| compound | symmetry | theory | remark | effective mass of electrons [m₀] |
|---|---|---|---|---|
| Rb2MgSiO4 | I-42m, #121 | DFT (PBEsol) | - | 0.40 |
| Ba3SiSe4O | R3m, #160 | DFT-LDA | - | 0.66 |
| Sr2Y2CuAgSe6 | Amm2, #38 | r2SCAN meta-GGA | - | 0.67 |
| Cd2Zn2SSe3 | Amm2, #38 | r2SCAN meta-GGA | - | 0.12 |
| Sn2PbSiO8 | Cmmm | r2SCAN meta-GGA | - | 0.20 |
| MgGaTlSe2Te2 | C2 | r2SCAN+rVV10 | - | 0.23 |
| TaTe2H | R3m, #160 | r2SCAN+D3(BJ) | - | 0.43 |
| Li2InAlTe4 | I-4, #82 | DFT (PBEsol) | - | 0.49 |
| Cu2InGaTe4 | I-42m | r2SCAN+D3(BJ)-ATM | doubtful | 0.16 |
| Pb2SrS3 | Immm | DFT (PBEsol) | - | 0.25 |
| Na2PbSnCl6 | R3, #146 | DFT (PBEsol) | doubtful | 1.02 |
| HfGe4SiN8 | R3m, #160 | mBJ | - | 0.26 |